DFT results

IrCo₃Mn₄Si₄ (Pm) / r2SCAN+rVV10 (remark: doubtful: it includes the strain energy of another functional's geometry) / energy of mixing from MnCoSi and MnIrSi in the Pnma structure: 9.570 meV/atom